DFT results

When MoW2NbS8 (space group P1) is calculated with HSE06+D3(BJ), the density of states within about 0.4 eV of the Fermi level is 0.204 states/eV per atom.

We ran DFT (r2SCAN) on Ga_Al (site 2 of 4) in Al8NbHf3 (space group Cm) (on 1 of 24 sublattice sites) and found that its density of states within about 0.4 eV of the Fermi level is 0.382 states/eV per atom.